TiH3I + AlH3 → TiH4 + AlH2I (gas-phase ligand exchange) / collision-limit rate theory on ωB97M-V//ωB97X-D3(BJ) (remark: not checked against measurements; no saddle was found, and the real rate may be far lower; the pair may be trapped as a complex) / log10 of an upper bound on the reaction probability per collision (100 °C, high-pressure limit) -5.7 / log10 of an upper bound on the reaction probability per collision (200 °C, high-pressure limit) -4.6 / log10 of an upper bound on the reaction probability per collision (300 °C, high-pressure limit) -3.8 / log10 of an upper bound on the reaction probability per collision (400 °C, high-pressure limit) -3.3
ZnTe (F-43m), interstitial Ag, with the pure elements as reservoirs / HSE06 (remark: a lower state may be missing; not checked against measurements) / formation energy with Fermi level in mid gap 1.45 eV / most stable charge with Fermi level in mid gap 1 e / formation energy with Fermi level at valence band top (charge +1) 0.29 eV
diffusion of the pair of substitutional In and a vacancy on Ni sites along the Σ3 (112)[1-10] symmetric tilt grain boundary in CsCl-type NiAl / r2SCAN (remark: not checked against measurements) / segregation energy from the same defect in bulk NiAl (negative if bound) -1.14 eV
monoclinic HfO2 (#14), La–La defect pair (La_Hf–La_Hf), charge -1, spin 1/2, about C1 symmetry, nucleus: O with 2 Hf at 2.08 to 2.12 Å and 2 La at 2.38 to 2.39 Å, 2.52 Å from the atom with the most spin / DD-PBE0 on HSE06 geometries (remark: this charge is never the stable one) / isotropic ¹⁷O hyperfine coupling a -5.90 MHz / axial ¹⁷O hyperfine coupling b (A∥ = a + 2b) -8.36 MHz / net spin on the atom (in its Voronoi cell) 0.045 electrons
TaN(100) (cubic, clean, distorted), Al atom (bonded to 3 C, and to N of the surface) of intact adsorbed AlEt3, at a coverage of 0.65/nm² / r2SCAN ΔSCF on r2SCAN+rVV10 geometries (remark: not checked against measurements; the thin slab distorts; the surface is metastable, as it has a lower form; the slab is probably too thin, so it may be 0.4 eV off) / core-level Al 2p3/2 binding-energy shift (relative to Al bonded to 3 C in gaseous AlEt3, after adding the adsorbate-free surface's work function) -2.12 eV / initial-state part of the Al 2p3/2 shift (relative to Al bonded to 3 C in gaseous AlEt3, after adding the adsorbate-free surface's work function) 0.12 eV / final-state (screening) part of the Al 2p3/2 shift (relative to Al bonded to 3 C in gaseous AlEt3, after adding the adsorbate-free surface's work function) -2.24 eV
Ga-Zn-O in the amorphous phase (Ga:Zn at. ratio 1:1), Ga atom (with a share of the trapped electrons; neighbours O at 1.89, 1.93 and 1.98 Å; nearest metal Ga at 2.54 Å; 1.55 Å from the defect) at an O vacancy (charge 0; the missing O was bonded to 2 Ga and 1 Zn; nearest metals Ga at 1.5 Å, Ga at 1.7 Å, Zn at 2.5 Å, Ga at 3.5 Å and Ga at 3.8 Å) / r2SCAN (remark: such values missed their lab check; a learned potential made the glass) / quadrupole coupling C_Q of ⁷¹Ga 26.0 MHz / field-gradient asymmetry η 0.76
α-quartz SiO2(10-10) with 7.6 vicinal silanols per nm², Hf atom (bonded to 4 Cl, and to O of the surface) of intact adsorbed HfCl4, coverage 0.76 per nm² / r2SCAN ΔSCF on r2SCAN+rVV10 geometries (remark: its lab check passed, but had no case like this; its calibration, in a metal, may not carry over; less sure for a transition metal in a compound) / core-level Hf 4f7/2 binding energy (from the vacuum level of the adsorbate-free surface, calibrated to one measured line) 23.30 eV
amorphous In-Ga-Zn oxide (In:Ga:Zn = 2:1:3), O atom (bonded to 3 In and 1 Zn; 3.12 Å from the defect) at interstitial H (charge +1; as a hydroxyl; nearest metals In at 2.4 Å, Zn at 2.4 Å, Zn at 2.5 Å, Zn at 2.6 Å and Zn at 2.7 Å) / HSE06 on r2SCAN geometries (remark: such values missed their lab check; a learned potential made the glass) / quadrupole coupling C_Q of ¹⁷O 2.11 MHz
the reaction Mo((CH3)3CN)2(N(CH3)2)2* → Mo((CH3)3CN)2(CH3NCH2)(N(CH3)2)* + H* on Mo(110) precovered with 14.3 Zn per nm², 1.75 nm² cell / harmonic transition-state theory on RPBE//rev-vdW-DF2 (remark: may be too fast, as any rise to the separated fragments isn't counted; the reactant is unbound in this method, so this means little) / log10 of the forward rate constant in s⁻¹ (200 °C) 1.8 / log10 of the forward rate constant in s⁻¹ (300 °C) 4.0 / log10 of the forward rate constant in s⁻¹ (400 °C) 5.6
melt-quenched amorphous InGaZnO4 (quench rate 270 K/ps), In atom (neighbours O at 2.03, 2.06, 2.11 and 2.13 Å; nearest metal Zn at 3.09 Å; 7.7 Å from the defect) at an O vacancy holding one H (charge 0; as H on metal; the missing O was bonded to 1 In and 2 Ga; nearest metals Ga at 1.7 Å, Ga at 1.7 Å, Zn at 2.9 Å, In at 3.4 Å and Zn at 3.5 Å) / LAK on r2SCAN geometries (remark: a learned potential made the glass; this form is never the stable one in HSE06) / net s spin on the atom (in its PAW sphere) 0.003 electrons / net p spin on the atom (in its PAW sphere) 0.003 electrons / net d spin on the atom (in its PAW sphere) 0.001 electrons
unsupported 6-cation-layer Hf0.5Zr0.5O2 (-111) slab cleaved from the monoclinic P21/c phase, Hf and Zr in alternate planes, bare, 1 Ca on Hf sites and 1 O vacancy per 44 Å² cell, dopants in the second cation layer / r2SCAN+rVV10 (remark: not checked against measurements; includes a move of the O vacancy to the surface) / mean effective coordination number of Ca 6.7 / mean bond length of Ca 2.321 Å / mean Bader charge of Ca 1.58 e / shortest distance from Ca to O vacancy 4.82 Å / mean change in the bond vectors far from the dopants 0.04 Å
3C-SiC (#216), Mn at the Si position, net magnetization 4 μB (q = -1), 5 μB (q = -2) / HISS / mass-weighted displacement ΔQ between the charge states (-1/-2) 0.69 amu^½ Å / largest displacement of an atom between the charge states (-1/-2) 0.08 Å